## GaAlNP(112̄0) surface (P3m1, No. 156), 5.3 Å film
DFT-PBE results
remark: doubtful: it includes the strain energy of another functional's geometry
surface formation energy: 0.63 J m-2